Simulation summary

r2SCAN meta-GGA run on orthorhombic SnMgCe in Pnma finished: ⟨V_Bader⟩(Ce) = 26.4 Å3, ⟨V_Bader⟩(Mg) = 8.9 Å3, ⟨V_Bader⟩(Sn) = 47.8 Å3
r2SCAN meta-GGA run on tetragonal Ag4Sc3Y in P4/mmm finished: ⟨V_Bader⟩(Y) = 17.1 Å3, ⟨V_Bader⟩(Sc) = 12.2 Å3, ⟨V_Bader⟩(Ag) = 28.3 Å3
r2SCAN meta-GGA run on tetragonal CuFeSc2C in P4/mmm finished: ⟨V_Bader⟩(Sc) = 11.0 Å3, ⟨V_Bader⟩(Fe) = 15.9 Å3, ⟨V_Bader⟩(Cu) = 23.9 Å3, ⟨V_Bader⟩(C) = 13.2 Å3
r2SCAN meta-GGA run on orthorhombic Ga5Y3 in Cmcm finished: ⟨V_Bader⟩(Y) = 16.6 Å3, ⟨V_Bader⟩(Ga) = 23.8 Å3
r2SCAN meta-GGA run on triclinic PtRh7Cr4 in P-1 finished: ⟨V_Bader⟩(Cr) = 10.3 Å3, ⟨V_Bader⟩(Rh) = 15.3 Å3, ⟨V_Bader⟩(Pt) = 16.5 Å3
r2SCAN meta-GGA run on triclinic RhGe13Si17P in P1 finished: ⟨V_Bader⟩(Rh) = 23.9 Å3, ⟨V_Bader⟩(Ge) = 22.3 Å3, ⟨V_Bader⟩(Si) = 19.5 Å3, ⟨V_Bader⟩(P) = 23.1 Å3
r2SCAN meta-GGA run on monoclinic Fe4GeAs3 in Pm finished: ⟨V_Bader⟩(Fe) = 11.0 Å3, ⟨V_Bader⟩(Ge) = 15.9 Å3, ⟨V_Bader⟩(As) = 17.3 Å3
r2SCAN meta-GGA run on orthorhombic Sn8MnY4 in Pmm2 finished: ⟨V_Bader⟩(Y) = 17.6 Å3, ⟨V_Bader⟩(Mn) = 16.8 Å3, ⟨V_Bader⟩(Sn) = 30.9 Å3